First-principles data

RuFeSi (Cmcm), Co substituting for Fe, 25% Co / PBEsol / average DOS within approximately ±0.4 eV of the Fermi level: 0.912 states/eV per atom / degree of spin polarisation around E_F: -21.25 % / total magnetization of the cell: 7.341 μ_B / largest on-site spin moment: 1.903 μ_B
rhombohedral BiRu₂AlO₆ (R3, No. 146), In_Al, on 1 of 4 sublattice sites / LDA (remark: doubtful: it includes the strain energy of another functional's geometry) / ΔE_sub: 3.8 eV
SrCuAs (P63/mmc), Sn substituting for As, 12.5% Sn / PBEsol / average DOS within approximately ±0.4 eV of the Fermi level: 0.173 states/eV per atom
cubic MgYScAl (F4̄3m, No. 216), Hf_Y, on 1 of 8 sublattice sites / PBEsol / average DOS within approximately ±0.4 eV of the Fermi level: 0.652 states/eV per atom
tetragonal RhAu₈ (I4/mmm, No. 139) / PET-OMat-S (machine-learned potential) / elastic constant C44: 28.29 GPa / Poisson's ratio (Voigt–Reuss–Hill average): 0.443 / isotropic aggregate V_P: 3.082 km/s / shear sound speed (polycrystalline): 0.988 km/s / elastic-constant Debye temperature T_D: 129.1 K
trigonal Ba₂Ag (P31m, No. 157), Zn_Ag (site 1 of 2), on 1 of 9 sublattice sites / HSE06 / average DOS within approximately ±0.4 eV of the Fermi level: 1.002 states/eV per atom
RhGa4 (P-421c), (001) surface, 9.7 Å film / PBEsol / electron work function: 4.4 eV
beta-ZnB₄O₇, Ge_B (site 1 of 2), on 1 of 16 sublattice sites / PBEsol+SOC / total magnetization of the cell: 1 μ_B / largest on-site spin moment: 0.352 μ_B / maximum absolute site-resolved orbital moment m_orb: 0.000 μ_B
Ba4CaZn (P4/mmm) / vdW-DF2 / theoretical electronic band gap: 0.0 eV
tetragonal ScTiAl₆ (P4/mmm, No. 123), Si_Al (next to 8 Al, 2 Sc and 2 Ti), on 1 of 24 sublattice sites / LDA (remark: doubtful: it includes the strain energy of another functional's geometry) / ΔE_sub: 0.3 eV
monoclinic HfTa₂MoC₄ (C2/m, No. 12) / HSE06 / theoretical electronic band gap: 0.0 eV
Cd2ZnTe3 (C2), (100) surface, 6.7 Å film / HSE06 / VBM depth below vacuum: 5.8 eV